DFT results

Nb5 V2 in C2/m; PET-OMat-S (machine-learned potential); shear modulus (Hill average) 16.24 GPa; Young's modulus (Hill average) 47.20 GPa